Simulation summary

zinc-blende AlAs, H–O defect pair (Hᵢ–O_As), in the q = +2 charge state | DFT-r2SCAN | q_Bader(Al) averaged over 2 atoms 2.1 Å from the defect center: 2.09 e | Bader atomic charge at a single Al site (distance to defect centre: 3.2 Å): 1.89 e | q_Bader(As) averaged over 2 atoms 3.2 Å from the defect center: -1.99 e | Bader atomic charge at a single As site (distance to defect centre: 3.4 Å): -1.99 e | Bader atomic charge at a single Al site (distance to defect centre: 3.8 Å): 2.00 e | q_Bader(As) averaged over 2 atoms 3.9 Å from the defect center: -1.96 e